Compound & System & Functional & Remark & Result \\
\hline
amorphous In-Zn mixed oxide with a molar In-to-Zn ratio of 1:1 & O atom (neighbours Zn at 1.89 Å (which has 3 O), Zn at 1.99 Å (4 O), Zn at 2.10 Å (6 O), In at 2.19 Å (6 O); 2.65 Å from the defect) at an O vacancy (charge 0; the missing O was bonded to 1 In and 3 Zn; nearest metals In at 1.9 Å, Zn at 2.0 Å, Zn at 2.3 Å, Zn at 2.4 Å and In at 2.9 Å), convolved with a 1 eV broadening function, energies calibrated on the observed peak of ZnO & LAK with a full core hole on r2SCAN geometries & such values missed their lab check; a learned potential made the glass; it may ionize in a larger cell & O K-edge absorption threshold (taken at a cross-section of 0.25 Mb) 531.68 eV; normalized first moment of the O K-edge XAS spectrum over 528–548 eV 538.65 eV; E$_{peak}$ (O K-edge XAS, peak 1 of 2) 535.2 eV; photon energy of O K-edge absorption peak 2 of 2 538.3 eV \\
amorphous Ga-Zn mixed oxide with a molar Ga-to-Zn ratio of 1:1 & O atom (neighbours Ga at 1.84 Å (which has 4 O), Zn at 1.90 Å (4 O), Zn at 1.96 Å (4 O)), pristine, quenched model 5, 1 eV broadening, energies calibrated against the measured ZnO peak & r2SCAN with half a core hole & such values missed their lab check; a learned potential made the glass & O K-edge absorption threshold (taken at a cross-section of 0.25 Mb) 532.01 eV; normalized first moment of the O K-edge XAS spectrum over 528–548 eV 538.88 eV; E$_{peak}$ (O K-edge XAS, peak 1 of 3) 535.8 eV; photon energy of O K-edge absorption peak 2 of 3 537.5 eV; oxygen K-edge NEXAFS peak position (3rd peak out of 3) 546.5 eV \\
amorphous In-Zn oxide (In:Zn = 1:2) & O atom (neighbours Zn at 1.85 Å (which has 3 O), Zn at 1.97 Å (4 O), In at 2.11 Å (5 O), In at 2.46 Å (6 O)), defect-free, quenched sample 7, rearranged to a lower form, 1 eV broadening, energy scale calibrated to ZnO's measured peak & r2SCAN with half a core hole & such values missed their lab check; a learned potential made the glass & O K-edge absorption threshold (taken at a cross-section of 0.25 Mb) 531.25 eV; normalized first moment of the O K-edge XAS spectrum over 528–548 eV 538.70 eV; E$_{peak}$ (O K-edge XAS, peak 1 of 2) 532.5 eV; photon energy of O K-edge absorption peak 2 of 2 537.7 eV \\
amorphous In-Ga-Zn oxide (In:Ga:Zn = 2:3:1) & O atom (neighbours Ga at 1.94 Å (which has 4 O), Ga at 2.00 Å (4 O), In at 2.16 Å (6 O), In at 2.52 Å (6 O); 1.98 Å from the defect) at an O vacancy (charge 0; the missing O was bonded to 1 In and 2 Ga; nearest metals In at 1.6 Å, Ga at 1.8 Å, Ga at 2.1 Å, In at 2.9 Å and In at 3.6 Å), 1 eV broadening, energy scale calibrated to ZnO's measured peak & LAK with a full core hole on r2SCAN geometries & such values missed their lab check; a learned potential made the glass & O K-edge absorption threshold (taken at a cross-section of 0.25 Mb) 531.83 eV; normalized first moment of the O K-edge XAS spectrum over 528–548 eV 538.46 eV; E$_{peak}$ (O K-edge XAS, peak 1 of 4) 533.6 eV; photon energy of O K-edge absorption peak 2 of 4 537.0 eV; oxygen K-edge NEXAFS peak position (3rd peak out of 4) 543.1 eV; X-ray absorption peak energy E$_p$ (O K edge, 4th of 4 peaks) 546.8 eV \\
non-crystalline In–Ga–Zn oxide with [In]:[Ga]:[Zn] = 2:1:3 & O atom (neighbours In at 2.15 Å (which has 6 O), In at 2.18 Å (6 O), In at 2.22 Å (6 O), In at 2.28 Å (5 O)), pristine, quenched model 3, 1 eV broadening, energies calibrated against the measured ZnO peak & LAK with a full core hole on r2SCAN geometries & such values missed their lab check; a learned potential made the glass & O K-edge absorption threshold (taken at a cross-section of 0.25 Mb) 531.66 eV; normalized first moment of the O K-edge XAS spectrum over 528–548 eV 538.38 eV; E$_{peak}$ (O K-edge XAS, peak 1 of 5) 533.1 eV; photon energy of O K-edge absorption peak 2 of 5 535.2 eV; oxygen K-edge NEXAFS peak position (3rd peak out of 5) 537.9 eV; X-ray absorption peak energy E$_p$ (O K edge, 4th of 5 peaks) 540.2 eV \\
non-crystalline In–Ga–Zn oxide with [In]:[Ga]:[Zn] = 1:1:2 & O atom (neighbours Ga at 1.93 Å (which has 3 O), Zn at 1.96 Å (4 O), In at 2.13 Å (5 O), Zn at 2.25 Å (5 O); 3.06 Å from the defect) at an O vacancy (charge 0; the missing O was bonded to 2 Ga and 1 Zn; nearest metals Ga at 1.5 Å, Ga at 1.7 Å, Zn at 2.0 Å, Zn at 3.5 Å and Ga at 3.6 Å), convolved with a 1 eV broadening function, energies calibrated on the observed peak of ZnO & LAK with a full core hole on r2SCAN geometries & such values missed their lab check; a learned potential made the glass & O K-edge absorption threshold (taken at a cross-section of 0.25 Mb) 531.53 eV; normalized first moment of the O K-edge XAS spectrum over 528–548 eV 538.63 eV; E$_{peak}$ (O K-edge XAS, peak 1 of 3) 534.0 eV; photon energy of O K-edge absorption peak 2 of 3 538.7 eV; oxygen K-edge NEXAFS peak position (3rd peak out of 3) 543.3 eV \\
amorphous In-Ga-Zn oxide (In:Ga:Zn = 1:3:2) & O atom (neighbours Ga at 1.83 Å (which has 4 O), Zn at 1.95 Å (4 O), Zn at 1.95 Å (4 O)), defect-free, quenched sample 5, 1 eV broadening, energy scale calibrated to ZnO's measured peak & r2SCAN with half a core hole & such values missed their lab check; a learned potential made the glass & O K-edge absorption threshold (taken at a cross-section of 0.25 Mb) 532.05 eV; normalized first moment of the O K-edge XAS spectrum over 528–548 eV 539.04 eV; E$_{peak}$ (O K-edge XAS, peak 1 of 3) 534.9 eV; photon energy of O K-edge absorption peak 2 of 3 537.5 eV; oxygen K-edge NEXAFS peak position (3rd peak out of 3) 544.4 eV \\
non-crystalline In–Ga–Zn oxide with [In]:[Ga]:[Zn] = 2:1:1 & O atom (neighbours Zn at 2.05 Å (which has 4 O), In at 2.15 Å (6 O), In at 2.17 Å (6 O), In at 2.20 Å (3 O); 3.39 Å from the defect) at an O vacancy (charge 0; the missing O was bonded to 1 In and 2 Ga; nearest metals In at 1.5 Å, Ga at 1.7 Å, Ga at 2.8 Å, Zn at 3.2 Å and Zn at 3.3 Å), convolved with a 1 eV broadening function, energies calibrated on the observed peak of ZnO & r2SCAN with a full core hole & such values missed their lab check; a learned potential made the glass & O K-edge absorption threshold (taken at a cross-section of 0.25 Mb) 531.56 eV; normalized first moment of the O K-edge XAS spectrum over 528–548 eV 538.23 eV; E$_{peak}$ (O K-edge XAS, peak 1 of 4) 533.8 eV; photon energy of O K-edge absorption peak 2 of 4 537.2 eV; oxygen K-edge NEXAFS peak position (3rd peak out of 4) 541.1 eV; X-ray absorption peak energy E$_p$ (O K edge, 4th of 4 peaks) 546.4 eV \\
amorphous Ga-Zn mixed oxide with a molar Ga-to-Zn ratio of 2:1 & mean spectrum of 8 random O atoms, pristine, quenched model 5, 1 eV broadening, energies calibrated against the measured ZnO peak & LAK with a full core hole on r2SCAN geometries & such values missed their lab check; a learned potential made the glass & O K-edge absorption threshold (taken at a cross-section of 0.25 Mb) 532.60 eV; normalized first moment of the O K-edge XAS spectrum over 528–548 eV 538.65 eV; E$_{peak}$ (O K-edge XAS, peak 1 of 2) 534.8 eV; photon energy of O K-edge absorption peak 2 of 2 537.4 eV \\
non-crystalline In–Ga–Zn oxide with [In]:[Ga]:[Zn] = 3:1:2 & O atom (neighbours Zn at 1.99 Å (which has 4 O), In at 2.14 Å (6 O), In at 2.23 Å (6 O), In at 2.25 Å (5 O)), pristine, quenched model 5, 1 eV broadening, energies calibrated against the measured ZnO peak & r2SCAN with a full core hole & such values missed their lab check; a learned potential made the glass & O K-edge absorption threshold (taken at a cross-section of 0.25 Mb) 531.58 eV; normalized first moment of the O K-edge XAS spectrum over 528–548 eV 538.47 eV; E$_{peak}$ (O K-edge XAS, peak 1 of 3) 533.2 eV; photon energy of O K-edge absorption peak 2 of 3 537.9 eV; oxygen K-edge NEXAFS peak position (3rd peak out of 3) 546.6 eV \\
amorphous In-Ga mixed oxide with a molar In-to-Ga ratio of 1:1 & O atom (neighbours Ga at 1.87 Å (which has 4 O), Ga at 1.92 Å (5 O), Ga at 2.01 Å (5 O)), pristine, quenched model 7, 1 eV broadening, energies calibrated against the measured ZnO peak & r2SCAN with half a core hole & such values missed their lab check; a learned potential made the glass & O K-edge absorption threshold (taken at a cross-section of 0.25 Mb) 533.07 eV; normalized first moment of the O K-edge XAS spectrum over 528–548 eV 539.10 eV; E$_{peak}$ (O K-edge XAS, peak 1 of 3) 536.2 eV; photon energy of O K-edge absorption peak 2 of 3 538.1 eV; oxygen K-edge NEXAFS peak position (3rd peak out of 3) 539.6 eV \\
non-crystalline In–Ga–Zn oxide with [In]:[Ga]:[Zn] = 1:3:6 & O atom (of a hydroxyl; neighbours Zn at 2.05 Å (which has 4 O), Zn at 2.06 Å (4 O), Zn at 2.09 Å (4 O); H at 1.005 Å; 1.0 Å from the defect) at interstitial H (charge +1; as a hydroxyl; nearest metals Zn at 2.3 Å, Zn at 2.4 Å, Zn at 2.8 Å, Zn at 2.9 Å and In at 2.9 Å), convolved with a 1 eV broadening function, energies calibrated on the observed peak of ZnO & r2SCAN with a full core hole & such values missed their lab check; a learned potential made the glass & O K-edge absorption threshold (taken at a cross-section of 0.25 Mb) 533.49 eV; normalized first moment of the O K-edge XAS spectrum over 528–548 eV 539.48 eV; E$_{peak}$ (O K-edge XAS, peak 1 of 3) 537.1 eV; photon energy of O K-edge absorption peak 2 of 3 539.2 eV; oxygen K-edge NEXAFS peak position (3rd peak out of 3) 546.1 eV \\